DFT results

Crystal; Space group; System; Method; Remark; Formation energy E_f [eV]
Ga3Al3P5Sb; P3m1; neutral Ga vacancy (site 1 of 3), 36-atom cell, from the pure elements; r2SCAN+SOC; doubtful: it includes the strain energy of another functional's geometry; 4.2